Computed values

DFT-r2SCAN predicts that a (011) slab of LaYO3 (space group Ibca) has a surface energy γ of 1.07 J m⁻².